ordered Ge0.5Si0.5O2 (space group Cmmm)
functional: DFT (PBE)
ΔH_f: -2.04 eV per atom

TiSiC2 (space group R3m)
functional: PET-MAD-S 1.6 (machine-learned potential)
ΔH_f: -0.22 eV per atom

CoW (space group Pmma)
functional: DFT (PBEsol)
ΔH_f: 0.02 eV per atom

Mo4FeNiB4 (space group C2/m)
functional: DFT (PBEsol)
ΔH_f: -0.54 eV per atom

Cs2KCoO3 (space group P21/c)
functional: PBE+U
ΔH_f: -1.49 eV per atom

Ti2Ta2Al5Ni (space group P4mm)
functional: PET-OMat-S (machine-learned potential)
ΔH_f: -0.39 eV per atom

Ti5CN4 (space group I4/m)
functional: PET-OMat-S (machine-learned potential)
ΔH_f: -1.62 eV per atom

HfFeSi2 (space group Immm)
functional: DFT (PBE)
ΔH_f: -0.69 eV per atom

Li4TaRh3O8 (space group R-3m)
functional: DFT (PBEsol)
ΔH_f: -1.56 eV per atom

CuPt-ordered Ga2PAs (space group R3m)
functional: MACE-MPA-0 (machine-learned potential)
ΔH_f: -0.39 eV per atom

Ga5P2As3 (space group R3m)
functional: DFT (LDA)
remark: doubtful: it includes the strain energy of another functional's geometry
ΔH_f: -0.34 eV per atom

MnCuF4 (space group Cmmm)
functional: DFT (PBEsol)
ΔH_f: -1.94 eV per atom